Simulation summary

We ran LDA on trigonal GeSc4STe6 in P-3m1, No. 164 and found that its volume is 26.0 Å³ per atom.